{"formula": "K₂NpI₄Cl₂", "sg": "C2/m", "xc": "r2SCAN+rVV10", "density of states effective mass for electrons [mₑ]": 9.7, "conduction-band effective DOS at 300 K [cm^-3]": 7.6e+20, "energy difference from the first conduction band to the next with the same spin [eV]": 0.01, "effective mass of holes [mₑ]": 2.4, "mdh* [mₑ]": 2.7, "300 K effective density of valence-band states NV [cm^-3]": 1.1e+20}
{"formula": "ScHfZnIn", "sg": "P4mm", "xc": "DFT-r2SCAN", "calculated SOC-corrected band gap [eV]": 0.00}
{"formula": "Ca2FeAl2Si4BO16", "sg": "P-1", "xc": "r2SCAN+U", "rigidity modulus [GPa]": 72.2, "Young's modulus E [GPa]": 182, "negative ratio of transverse to axial strain": 0.26, "ρ_calc [g/cc]": 3.37, "bulk modulus −V(∂P/∂V) [GPa]": 125, "universal anisotropy": 0.37}
{"formula": "C16H13NO5", "sg": "P-1", "xc": "r2SCAN+rVV10", "average Bader charge of C [e]": 0.19, "average Bader charge of H [e]": 0.09, "average Bader charge of O [e]": -0.91, "average Bader charge of N [e]": 0.38}
{"formula": "Mg8PtCu2", "sg": "C2/m", "xc": "DFT-r2SCAN", "reflectance at 450 nm [%]": 74, "reflectance at 550 nm [%]": 79, "reflectance at 633 nm [%]": 77, "reflectance at 650 nm [%]": 75}
{"formula": "TaIrSi", "sg": "Pnma", "xc": "DFT-r2SCAN", "shortest Ir–Si bond length [Å]": 2.39, "shortest Ta–Si bond length [Å]": 2.66}
{"formula": "Cs4Ta2S11", "sg": "Pca21", "xc": "r2SCAN+rVV10", "electron effective mass along c [mₑ]": 1.4, "b-axis electron effective mass [mₑ]": 3.4, "electron effective mass along [100] [mₑ]": 6.1}
{"formula": "Sc₆GeSb₂Te₃", "sg": "C2/m", "xc": "DFT-r2SCAN", "N(EF) including spin-orbit coupling [per eV per atom]": 0.42}
{"formula": "Ce2Cu5Zn2", "sg": "R-3m", "xc": "DFT-r2SCAN", "distance between nearest copper atoms [Å]": 2.50, "shortest Cu–Zn bond length [Å]": 2.56, "shortest Ce–Cu bond length [Å]": 3.01, "shortest Ce–Zn bond length [Å]": 3.06}
{"formula": "Y3Pd2", "sg": "R-3", "xc": "DFT-r2SCAN", "position of the reflectivity dip [nm]": 410, "dip reflectance [%]": 34}
{"formula": "Li3NbO4", "sg": "P2/c", "xc": "DFT-r2SCAN", "Pugh's ratio B/G": 1.69, "speed of longitudinal sound waves [km s⁻¹]": 6.70, "transverse wave speed cT [km s⁻¹]": 3.85, "Debye sound velocity vD [km s⁻¹]": 4.28, "Debye temperature θD [K]": 606, "minimum lattice thermal conductivity κ_min [W m⁻¹ K⁻¹]": 1.8}
{"formula": "Ba₂Co(BO₃)₂", "sg": "C2/m", "xc": "r2SCAN+U", "elastic stiffness constant C11 [GPa]": 83.4, "elastic stiffness constant C12 [GPa]": 60.0, "elastic stiffness constant C13 [GPa]": 38.0, "elastic stiffness constant C22 [GPa]": 215, "elastic stiffness constant C23 [GPa]": 63.0, "elastic stiffness constant C33 [GPa]": 123}
{"formula": "ZrIrSi₂", "sg": "Cmcm", "xc": "DFT-r2SCAN", "position of the reflectivity dip [nm]": 570, "dip reflectance [%]": 47}
{"formula": "Y3Mg7Pt4", "sg": "C2/m", "xc": "DFT-r2SCAN", "real dielectric function ε1(633 nm)": -11, "optical dielectric constant (imaginary part, 633 nm)": 15}
{"formula": "Cu₃(SeO₃)₂Cl₂", "sg": "C2/m", "xc": "r2SCAN+rVV10", "CBM effective mass [mₑ]": 1.60}
{"formula": "CoNi2Ir", "sg": "Pmm2", "xc": "DFT-r2SCAN", "local magnetic moment on Co [μB]": 2.15, "local magnetic moment on Ir [μB]": 0.78}